Calculated properties

Calculations on an ordered monolayer of the phosphonic acid C10H6F17O3P (R-PO(OH)2 → RPO3H* + ½ H2, R = 1H,1H,2H,2H-perfluorodecyl) on clean iridium (111) surface (2.24 molecules per nm², 1 per cell) with optB88-vdW on rev-vdW-DF2 geometries (remark: not checked against measurements; noisy by about 0.05 eV) yield a work function of the bare surface of 5.77 eV.
With BEEF-vdW on rev-vdW-DF2 geometries, we obtain for an ordered monolayer of the carboxylic acid C19H38O2 (R-COOH → RCOO* + ½ H2, R = octadecyl) on clean niobium (110) surface (5.21 molecules per nm², 2 per cell) (remark: not checked against measurements) a work function of the bare surface of 4.68 eV.
Calculations on an ordered monolayer of the amine C6H7N (R-NH2 → RNH2*, R = phenyl) on bare Cu(110) (4.46 molecules per nm², 2 per cell) with optB88-vdW on rev-vdW-DF2 geometries (remark: not checked against measurements; noisy by about 0.05 eV) yield a work function of the bare surface of 4.76 eV.
With rev-vdW-DF2, we obtain for an ordered monolayer of the carboxylic acid C5H10O2 (R-COOH → RCOO* + ½ H2, R = butyl) on pristine Ta-terminated θ-TaN (0001) surface (4.48 molecules per nm², 1 per cell) (remark: not checked against measurements) a work function of the bare surface of 5.30 eV.